## surface reaction RuOF4(ads) + Zn(ads) → RuOF3(ads) + ZnF(ads) on Ru(0001)
harmonic transition-state theory on RPBE//rev-vdW-DF2 results
remark: the saddle is only one stage's, and another may be higher; DFT didn't follow the whole path
log10(kf/s⁻¹) at 200 °C, per site at unit coverages: 12.8
log10(kf/s⁻¹) at 300 °C, per site at unit coverages: 12.7
log10(kf/s⁻¹) at 400 °C, per site at unit coverages: 12.7
lg(k_rev/s⁻¹) at 300 °C, site-normalised, unit coverages: 2.1

## dissociation of adsorbed SiHI2 into adsorbed SiI2 and H on the Ni/Si-terminated NiSi(111) surface
harmonic transition-state theory on optB88-vdW//rev-vdW-DF2 results
remark: the same calculation in rev-vdW-DF2 missed its lab check on barriers; the surface itself rearranges; no saddle, as the path falls straight to the products
log10 k_fwd (s⁻¹) at 200 °C: 9.3
log10 k_fwd (s⁻¹) at 300 °C: 9.9
log10 k_fwd (s⁻¹) at 400 °C: 10.4

## reaction Mo(PhEt)* + O* → Mo(cyclo[C(CHCH3)CHCHCHCHCH])* + OH* on Mo(321), PhEt: ethylbenzene
harmonic transition-state theory on rev-vdW-DF2 results
remark: this method missed its lab check on barriers
log10(kf/s⁻¹) at 200 °C, per site at unit coverages: -4.0
log10(kf/s⁻¹) at 300 °C, per site at unit coverages: -1.0
log10(kf/s⁻¹) at 400 °C, per site at unit coverages: 1.1
lg(k_rev/s⁻¹) at 300 °C, site-normalised, unit coverages: 1.0

## surface step Ta(CH3)3Cl2* + SiI3* → Ta(CH3)3Cl* + SiClI3* on the silicon-terminated (10-12) face of TaSi2
harmonic transition-state theory on RPBE//rev-vdW-DF2 results
log10(kf/s⁻¹) at 200 °C, per site at unit coverages: -5.8
log10(kf/s⁻¹) at 300 °C, per site at unit coverages: -2.5
log10(kf/s⁻¹) at 400 °C, per site at unit coverages: -0.1
lg(k_rev/s⁻¹) at 300 °C, site-normalised, unit coverages: -0.7

## surface reaction CH2C(N)CH2O(ads) + O(ads) → CH2C(N)CHO(ads) + OH(ads) on Cu(111)
harmonic transition-state theory on RPBE//rev-vdW-DF2 results
log10(kf/s⁻¹) at 200 °C, per site at unit coverages: 4.2
log10(kf/s⁻¹) at 300 °C, per site at unit coverages: 5.7
log10(kf/s⁻¹) at 400 °C, per site at unit coverages: 6.8
lg(k_rev/s⁻¹) at 300 °C, site-normalised, unit coverages: -3.4

## CH3OH* dissociation into CH3* and OH* on Rh(111)
harmonic transition-state theory on optB88-vdW//rev-vdW-DF2 results
remark: the same calculation in rev-vdW-DF2 missed its lab check on barriers
log10 k_fwd (s⁻¹) at 200 °C: -5.7
log10 k_fwd (s⁻¹) at 300 °C: -2.4
log10 k_fwd (s⁻¹) at 400 °C: -0.1
lg(k_rev/s⁻¹) at 300 °C, site-normalised, unit coverages: -3.8
log10 of the reactive sticking coefficient at 300 °C: -12.8

## *CH3CO → *CH3C + *O over Ir(111)
harmonic transition-state theory on rev-vdW-DF2 results
remark: this method missed its lab check on barriers
log10 k_fwd (s⁻¹) at 200 °C: -2.6
log10 k_fwd (s⁻¹) at 300 °C: 0.0
log10 k_fwd (s⁻¹) at 400 °C: 1.9
lg(k_rev/s⁻¹) at 300 °C, site-normalised, unit coverages: -1.4

## the reaction C2H5* → C2H4* + H* on Ni(111)
harmonic transition-state theory on r2SCAN+rVV10//rev-vdW-DF2 results
remark: the same calculation in rev-vdW-DF2 missed its lab check on barriers
log10 k_fwd (s⁻¹) at 200 °C: 10.7
log10 k_fwd (s⁻¹) at 300 °C: 11.0
log10 k_fwd (s⁻¹) at 400 °C: 11.3
lg(k_rev/s⁻¹) at 300 °C, site-normalised, unit coverages: 7.7

## *WOBr3 → *WOBr2 + *Br over W(110)
harmonic transition-state theory on RPBE//rev-vdW-DF2 results
remark: a bond is so stretched that an adsorbate may be little more than its pieces; the barrier may be too low, as DFT didn't follow the whole path; the path may not begin at the reactant's pose; DFT didn't follow the whole path
log10 k_fwd (s⁻¹) at 200 °C: 10.0
log10 k_fwd (s⁻¹) at 300 °C: 10.4
log10 k_fwd (s⁻¹) at 400 °C: 10.7

## the reaction OH* → H* + O* on Al-terminated γ-TiAl(110)
harmonic transition-state theory on optB88-vdW//rev-vdW-DF2 results
remark: the same calculation in rev-vdW-DF2 missed its lab check on barriers
log10 k_fwd (s⁻¹) at 200 °C: 8.9
log10 k_fwd (s⁻¹) at 300 °C: 9.6
log10 k_fwd (s⁻¹) at 400 °C: 10.1
lg(k_rev/s⁻¹) at 300 °C, site-normalised, unit coverages: -3.5

## elementary step CH2OH* → HCHO* + H* on β-Mo2N(001) (Mo/N termination)
harmonic transition-state theory on rev-vdW-DF2 results
remark: this method missed its lab check on barriers; the program warned about an electronic state
log10 k_fwd (s⁻¹) at 200 °C: 8.4
log10 k_fwd (s⁻¹) at 300 °C: 9.1
log10 k_fwd (s⁻¹) at 400 °C: 9.7

## the reaction SiF* → F* + Si* on Si-terminated C54-TiSi2(111) precovered with 8.8 Si per nm², 1.36 nm² cell
harmonic transition-state theory on RPBE//rev-vdW-DF2 results
log10 k_fwd (s⁻¹) at 200 °C: 0.7
log10 k_fwd (s⁻¹) at 300 °C: 2.8
log10 k_fwd (s⁻¹) at 400 °C: 4.3
lg(k_rev/s⁻¹) at 300 °C, site-normalised, unit coverages: 3.2